Crystal & Symmetry & System & Method & Remark & Result \\
\hline
GaIn7P5As3 & No. 156 & - & PET-OMat-S+D3(BJ) (machine-learned potential) & - & lowest optical phonon at the zone centre (negative if imaginary) 24.52 cm⁻¹ \\
V2Ti4C3N3 & P3m1 & - & PET-OMat-S (machine-learned potential) & without LO-TO splitting & highest zone-center phonon 699 cm-1 \\
ZrLu2CaO6 & No. 146 & - & r2SCAN & doubtful & hole mass (harmonic mean over directions) 3.436 m_e \\
AlFe2Ti & No. 123 & -1.5% biaxial strain in the (100) plane & PBEsol+DMFT & - & largest lasting moment of a d shell in the paramagnet 0.344 μB; largest instantaneous moment of a d shell 1.683 μB; mass enhancement of the quasiparticles 1.446 \\